Computed values

VRh₆Al in P4/mmm, Rh-site Cu (Cu_{Rh}) (site 2 of 2), 1 of 24 replaced by AM05 (remark: doubtful: it includes the strain energy of another functional's geometry) -> substitution energy E_sub 0.45 eV
La2IrPd in Fm-3m, (110) surface, 10.1 Å film by SOGGA (remark: doubtful) -> D(E) averaged from about 0.2 eV below to about 0.2 eV above EF 0.602 states/eV per atom
SrCa₃Zn(010) surface in Cm, thickness t = 4.1 Å by MACE-MPA-0 (machine-learned potential) -> surface energy σ 0.44 J/m²
YRhAu2 in P4/mmm, neutral Rh vacancy, 32-atom cell by DFT (PBEsol) -> D(E) averaged from about 0.4 eV below to about 0.4 eV above EF 0.331 states/eV per atom
Ti₆MoCo₅ in Cmmm by MACE-MPA-0 (machine-learned potential) -> bulk modulus B 175 GPa
BaPb₂C₂O₆F₂ in R3̄m by BEEF-vdW -> calculated direct band gap 4.387 eV
Li2CdSb, (110) film, about 7 Å thick by hybrid DFT (HSE06) (remark: doubtful) -> work function φ 3.86 eV
RuSbP in Pmn2₁ by DFT (PBEsol) -> lowest optical-branch frequency at the BZ center (negative for an imaginary mode) 94.50 1/cm
Rb4GaI5 in I4, (100) surface, 16.9 Å film by hybrid DFT (HSE06) -> electron affinity χ 1.50 eV
Sr₂InGaO₅ in Ima2 by DFT (PBEsol) (remark: doubtful) -> hole conductivity effective mass (directional harmonic mean) 0.708 m_0
Cs₂HfCl₄Br₂ in C2/m by DFT (PBEsol) -> formation enthalpy -1.99 eV per atom
LiMgH3 in R-3, Cd substituting for Li, 1 in 8 by DFT (r2SCAN) -> cell length a 5.035 angstrom, length of lattice vector c 13.45 angstrom, ⟨dNN⟩ (dopant site, 6-fold coordination) 2.239 angstrom, ΔV/V (per-atom volumes) 3.663 %
La₂YRhPd₂Sn₃, (010)-oriented film, t_film ≈ 13 Å, surface ∥ parent {10-10}_hex by DFT (PBEsol) -> work function φ 2.78 eV
ZrTiFe₂(110) surface in P4/mmm, thickness t = 4.3 Å by DFT (r2SCAN) (remark: doubtful) -> net spin moment 0.51 μB per atom
Cd₂Zn₂S₃Se in Fmm2 by hybrid DFT (HSE06) -> calculated maximum bandgap in the neighbourhood of the Fermi energy 2.285 eV, calculated energy of the lowest unoccupied state relative to the highest occupied state 2.285 eV
In3GaN4 in I-42m, neutral H interstitial, 32-atom cell by SCAN+rVV10 -> calculated energy of the lowest unoccupied state relative to the highest occupied state 0.000 eV
Ti₂VMo₅N₄ in Pmm2, neutral vacant Mo site (Va_{Mo}) (site 1 of 5), 24-atom simulation cell by hybrid DFT (HSE06) -> D(E) averaged from about 0.4 eV below to about 0.4 eV above EF 0.398 states/eV per atom
HfUN₂ in P4/mmm by DFT (r2SCAN) -> vt (polycrystal) 3.108 km s⁻¹, Debye temperature from elastic constants 439.6 K
Al₃PAs₂ in Imm2 by DFT (PBEsol) -> longitudinal sound velocity vl (polycrystalline) 6.348 km s⁻¹, vt (polycrystal) 3.550 km s⁻¹, Debye temperature from elastic constants 419.1 K
Heusler Co2MnGa in Fm-3m, neutral Co vacancy, 32-atom cell, from the pure elements by DFT (r2SCAN) (remark: doubtful: it includes the strain energy of another functional's geometry) -> ΔEf 1.16 eV
VMnIr₂ in P4/mmm, Ir-site Rh (Rh_{Ir}), 1 of 16 replaced by optB88-vdW (remark: doubtful: it includes the strain energy of another functional's geometry) -> substitution energy E_sub 0.24 eV
CdZn₃S₃Se in Cm by r2SCAN+SOC -> hole conductivity effective mass (directional harmonic mean) 0.421 m_0
Fe₃AlGe(101̄1) surface in R3̄m, thickness t = 4.2 Å by DFT (PBEsol) -> net spin moment 1.11 μB per atom
CoPTe(010) surface in Pca2₁, thickness t = 5.8 Å by DFT (PBEsol) -> valence band maximum below the vacuum level 4.77 eV
Pb6SSeTe4 in P1, Sn substituting for Pb (next to 2 S and 4 Te), 1 in 18 by DFT (r2SCAN) -> substitution energy E_sub 0.53 eV
RuCo₅ in P3̄m1 by MS-B86bl -> D(E) averaged from about 0.4 eV below to about 0.4 eV above EF 0.901 states/eV per atom, spin polarization P close to the Fermi level -48.84 %, maximum atom-resolved spin moment 1.806 μB
NbMo₂CrN₂ in P4mm by hybrid DFT (HSE06) (remark: doubtful) -> net spin moment 0.33 μB per atom
ZrAgAl in P6₃/mmc, Al-site Hg (HgAl), 1 of 12 replaced by DFT (PBEsol) -> substitution energy E_sub 0.35 eV
Sc2SiSe in Cmcm, (010) surface, 10.4 Å film by r2SCAN+SOC -> work function φ 3.51 eV
CoNi₂Ga₆(101̄0) surface in P3̄m1, thickness t = 13.8 Å by GAM -> D(E) averaged from about 0.2 eV below to about 0.2 eV above EF 0.549 states/eV per atom
Nb₂CN(110) surface in Cmc2₁, thickness t = 12.4 Å by DFT (r2SCAN) -> surface energy σ 2.63 J/m²
Ac₂SiBr₂ in P3̄m1, two-dimensional structure, layer number N = 1 by rVV10 -> formation enthalpy -1.47 eV per atom